Computed values

## VIr7 in Fm-3m, neutral Ir vacancy (next to 10 Ir and 2 V), 32-atom cell
r2SCAN results
N(E) within ~0.4 eV of E$_{F}$: 0.826 states/eV per atom

## NiAs-type aluminium arsenide, $\mathrm{Sb_{As}}$ center, 1 of 18 replaced
r2SCAN results
remark: doubtful
N(E) within ~0.4 eV of E$_{F}$: 0.185 states/eV per atom

## MgIn2VO6 in R3, neutral V-on-Mg antisite, 40-atom cell
r2SCAN results
remark: doubtful: the run may have ended in a false, metastable or unconverged electronic or spin state
N(E) within ~0.4 eV of E$_{F}$: 0.218 states/eV per atom
spin polarization P close to the Fermi level: 100 %

## Al3 Ta4 in P6/mmm, $\mathrm{W_{Ta}}$ center (8-fold site), 1 of 16 replaced
r2SCAN+D3(BJ)+SOC results
N(E) within ~0.4 eV of E$_{F}$: 0.697 states/eV per atom

## LaNiAl4Ge2 in R-3m
r2SCAN+rVV10 results
N(E) within ~0.4 eV of E$_{F}$: 0.221 states/eV per atom

## Pt3 Se8 Sn1 in P-3m1
vdW-DF2 results
N(E) within ~0.4 eV of E$_{F}$: 0.179 states/eV per atom

## Cu1 Hf6 Zn5 in Immm
r2SCAN+SOC results
N(E) within ~0.4 eV of E$_{F}$: 0.629 states/eV per atom

## Mg1 Y3 Zn4 in R-3m, $\mathrm{Mn_{Mg}}$ center, 1 of 4 replaced
PBEsol results
N(E) within ~0.4 eV of E$_{F}$: 0.682 states/eV per atom
spin polarization P close to the Fermi level: -4.64 %
cell spin magnetic moment: 4.068 Bohr magnetons
maximum local spin moment: 4.022 Bohr magnetons